## Ca3SeC3 (P-6m2, hexagonal)
PBEsol results
onset of strong absorption (10 per μm): 1.960 eV
reflectance at 589 nm: 29.04 %
refractive index at 589 nm: 3.089
extinction coefficient at 589 nm: 0.832
refractive index at 193 nm: 2.129
extinction coefficient at 193 nm: 1.655